Calculated properties

formula; space group; functional; heat of formation [eV atom⁻¹]
Ba5CaAu4; C2/m; DFT-r2SCAN; -0.6
tetragonal Nb4 Rh5 Ti1; P4/mmm; DFT-r2SCAN; -0.5
trigonal Ga1 Hf2 Rh3; P-3m1; DFT-r2SCAN; -0.9
tetragonal Sc1 Ti2 Zn3; P4/mmm; DFT-r2SCAN; -0.3
Sr4SeS3; Pm-3m; r²SCAN+rVV10; -2.5
monoclinic Co2 Mg1 Y2; C2/c; DFT-r2SCAN; 0.0
Zr2CuAs; Amm2; DFT-r2SCAN; -0.8
tetragonal Bi1 Sb1 Zr4; I4mm; DFT-r2SCAN; -0.6
K2Mo2O7; P-1; DFT-r2SCAN; -2.2
rhombohedral Br8 La6 Se1; R-3; r²SCAN+rVV10; -1.9
cubic ordered Cs0.25Li0.75CaBr3; Im-3; r²SCAN+rVV10; -2.1
monoclinic Ac2 K3 Nd1 Se6; C2/m; r²SCAN+rVV10; -2.1
orthorhombic Co2 Ta3 Ti1; Fmm2; DFT-r2SCAN; -0.2
AgCuF4; C2/c; DFT-r2SCAN; -1.5
monoclinic Cu2 Mg2 Y1; P21/m; DFT-r2SCAN; -0.1
Rb4Mg3MnF12; Im-3m; r²SCAN+U; -3.4
orthorhombic Hf1 Mg1 Se3; Cmc21; r²SCAN+rVV10; -1.4
monoclinic Ru1 Sc3 Si3; C2/m; DFT-r2SCAN; -0.9
rhombohedral ordered Hg0.2Cd0.8F2; R-3m; DFT-r2SCAN; -2.3
cubic Ba2 O6 Ta1 Y1; Fm-3m; DFT-r2SCAN; -3.5
cubic Ga4 Ir4 Sr3; I-43m; DFT-r2SCAN; -0.6
orthorhombic Ba1 Mg1 Se3 Sr1; Pnma; r²SCAN+rVV10; -2.1
monoclinic K4P2O6·4H2O; Cc; DFT-r2SCAN; -1.7
K4Al3Si3O12Cl sodalite; -; DFT-r2SCAN; -3.0
triclinic At2 Ca1 H1; P-1; r²SCAN+rVV10; -1.2
trigonal O6 Os1 Ru1 Sr1; P312; DFT-r2SCAN; -1.7
monoclinic Ba1 Cu2 O7 Sr1 Tl1 Y1; Pm; r²SCAN+U; -2.2
monoclinic Ag1 La3 Mn4 O12; P2; r²SCAN+U; -2.6
rhombohedral Ir2 O12 S3; R-3; DFT-r2SCAN; -1.1
orthorhombic Co2 Ge1 N1 Y1; Cmcm; DFT-r2SCAN; -0.7
BaCuZnGa; R3m; DFT-r2SCAN; -0.3
monoclinic Eu1 Li1 S3 Sm1; C2/m; DFT-r2SCAN; -2.2